Computed values

Compound & Symmetry & System & Method & Remark & Number of unpaired non-4f electrons (q = 0) & Number of unpaired non-4f electrons (q = -1) \\
\hline
SmBO$_{3}$ (samarium borate) & P$\bar{1}$ & Mg on the Sm site, atomic position 2i: 0.06, 0.35, 0.27 & r²SCAN with HSE06 band edges & further charges may be stable & 1 & 0.00 \\